DFT results

DFT-HSE06 run on bismuth nickel gallium oxide (BiNi2GaO6) (space group R3), -1.2% isotropic strain within the (11-20) plane finished: magnetization M = 0.20 Bohr magnetons per atom
DFT-r2SCAN run on Cr-Rh compound Cr3Rh13 (space group Amm2), P = 16 GPa finished: magnetization M = 0.29 Bohr magnetons per atom
DFT (LDA) run on D03 Mn3Si finished: magnetization M = 0.36 Bohr magnetons per atom
optPBE-vdW run on FeCoNi2 (space group I4/mmm), -2.4% biaxial strain in the (001) plane finished: magnetization M = 1.37 Bohr magnetons per atom